Computed values

| compound | symmetry | system | method | remark | result |
|---|---|---|---|---|---|
| HfTi7N8 | C2/m | O substituting for N (site 2 of 4), 12.5% O | DFT-r2SCAN | - | density of states within about 0.4 eV of the Fermi level 0.412 states/eV per atom |
| GaAlP2 | P3m1 | neutral H interstitial, 36-atom cell | DFT-r2SCAN | - | largest shift of a host atom 0.468 Å |
| Mg4Cd4S4Te3Se | I4/mmm | - | DFT-PBEsol | - | transverse speed of sound in a polycrystal 2.537 km/s; elastic Debye temperature 299.4 K |
| ThNAt | P4/nmm | H_{i}^×, 24-atom cell, from the pure elements | DFT (LDA) | doubtful: it includes the strain energy of another functional's geometry | formation energy 1.7 eV |